Computed values

With HISS, we obtain for the (010) surface of Zr2TiIr2In3 (space group Amm2, #38) (19.3 Å thick film) a vacuum work function of 3.95 eV. With hybrid DFT (HSE06), we obtain for neutral Zr_Co in Zr4CoCu3 (space group Pmm2, #25) (32-atom host supercell) an average DOS within approximately ±0.4 eV of the Fermi level of 0.757 states/eV per atom. Calculations on MnFe2PdCo2 (space group P2/m, #10) with DFT (r2SCAN) yield an a of 4.127 Å, a unit-cell parameter b of 2.971 Å, a c lattice constant of 6.528 Å, a density of 8.546 g/cc, a mean NN distance of 2.463 Å and an average distance from Pd to its 14 nearest neighbors of 2.746 Å. Calculations on neutral Vac_Ni (next to 6 Ge, 4 Ni and 1 Pt) in PdNi5PtGe4 (space group P3m1, #156) (33-atom supercell, referenced to the pure elements) with r2SCAN+rVV10 yield a formation enthalpy of 0.75 eV.